| crystal | symmetry | case | theory | result |
|---|---|---|---|---|
| MoTi3Si4 | #36 | - | r²SCAN | N(E) within ~0.4 eV of E_F 0.554 states/eV per atom |
| Hf2Fe2Cu | C2/c | - | LDA | N(E) within ~0.4 eV of E_F 1.069 states/eV per atom |
| Rh8Cr | #139 | - | vdW-DF-cx | N(E) within ~0.4 eV of E_F 1.091 states/eV per atom |
| Ni3Co10Ir | #156 | Mn_Ni defect (site 2 of 3), with 16.7% manganese | r²SCAN | N(E) within ~0.4 eV of E_F 0.801 states/eV per atom; DOS spin polarization near E_F -57.83 %; cell spin magnetic moment 43.52 μ_B; maximum local spin moment 3.199 μ_B |